First-principles data

| formula | symmetry | system | functional | remark | surface formation energy [J/m2] |
|---|---|---|---|---|---|
| Ca-Pt-In compound CaPt$_{2}$In$_{7}$ | I4/mmm | (116) face | r2SCAN+rVV10 | - | 1.00 |
| Sb$_{6}$O$_{13}$ | Cm | (20$\bar{1}$) face | r2SCAN+rVV10 | may be polar | 1.06 |
| MoSi2-type Ti$_{2}$Pd | - | (103) face | r²SCAN | - | 1.92 |
| scheelite-type LiScF$_{4}$ | - | (114) face | r²SCAN | - | 0.58 |
| ZnInPSe | R3m | (01$\bar{1}$8) face | r2SCAN+rVV10 | - | 0.70 |
| vanadium chromium carbide V$_{2}$Cr$_{2}$C$_{3}$ | Cmcm | (130) face | r²SCAN | - | 2.01 |
| Ba$_{3}$Al$_{2}$O$_{5}$F$_{2}$ | I4/mmm | (001) face | r²SCAN | - | 0.26 |
| Ca-Zn-Al compound Ca$_{2}$Zn$_{7}$Al | P$\bar{4}$m2 | (110) face | r²SCAN | - | 1.03 |
| AgCuZnGeTe$_{4}$ | I$\bar{4}$ | (112) face | r²SCAN | may be polar | 0.40 |
| Cs-Pd compound Cs$_{2}$Pd$_{3}$ | R$\bar{3}$m | (0001) face | r²SCAN | - | 0.04 |
| platinum telluride Pt$_{3}$Te$_{2}$ | R32 | (10$\bar{1}$0) face | r2SCAN+rVV10 | - | 0.99 |
| chalcopyrite AgGaTe$_{2}$ | - | (211) face | r²SCAN | - | 0.37 |
| niobium boride Nb$_{5}$B$_{6}$ | Cmmm | (131) face | r²SCAN | - | 2.90 |
| titanium tantalum silicide TiTaSi | Fddd | (012) face | r²SCAN | - | 2.53 |
| A15 Ti3Ir | Pm-3n | (210) surface | r²SCAN | - | 2.16 |
| indium titanium nitride InTi$_{4}$N$_{3}$ | P6$_{3}$/mmc | (10$\bar{1}$2) face | r²SCAN | - | 1.94 |
| NdFe2Ge2(105) slab | No. 139 | - | r²SCAN | - | 1.37 |
| palladium indium silicide Pd$_{4}$InSi | Pmc2$_{1}$ | (102) face | r²SCAN | - | 1.32 |
| strontium oxide SrO$_{2}$ | Immm | (101) face | r²SCAN | perhaps lowered by a distortion | 0.48 |
| sodium magnesium chloride Na$_{6}$MgCl$_{8}$ | Fm$\bar{3}$m | (100) face | r²SCAN | - | 0.21 |
| C15 HfW$_{2}$ | Fd$\bar{3}$m | (111) face | r²SCAN | - | 3.46 |
| Ti3InO | Cmcm | (131) surface | r²SCAN | - | 1.73 |
| CaRu$_{2}$GeN | Cmcm | (111) face | r²SCAN | - | 1.52 |
| Heusler MgNi$_{2}$In | Fm$\bar{3}$m | (110) face, nonmagnetic calculation | r²SCAN | - | 1.25 |
| yttrium copper silicide YCuSi | P6$_{3}$/mmc | (10$\bar{1}$2) face | r²SCAN | - | 1.41 |
| zinc gallium aluminum oxide ZnGaAlO$_{4}$ | Imma | (121) face | r2SCAN+rVV10 | may be polar | 1.96 |
| zinc-blende GeSi | F-43m | (311) surface | r²SCAN | may be polar | 1.53 |
| GaAl4Sb5 | Imm2 | (100) surface | r²SCAN | - | 0.64 |
| La-Rh-Sn compound La$_{2}$Rh$_{2}$Sn | C2/c | (11$\bar{1}$) face | r²SCAN | - | 1.02 |
| lead lutetium sulfide PbLu$_{2}$S$_{4}$ | Pnma | (001) face | r²SCAN | - | 0.58 |
| CsCl-type RuGa | - | (210) face | r²SCAN | - | 2.19 |
| chalcopyrite LiInSe$_{2}$ | I$\bar{4}$2d | (211) face | r2SCAN+rVV10 | - | 0.68 |